Computed values

oxygen interstitial close to the amorphous HfO2/amorphous Al2O3 interface, 5.5 Å from interface 1 in a-Al2O3, coordinated by 1 Al and 1 O in the +1 charge state and by 3 Al in the -2 charge state
functional: HISS
remark: one site in one model; not converged with the cell's size; the same calculation in HSE06 missed its lab check
transition level above valence band of amorphous HfO2 (0/-2): 2.22 eV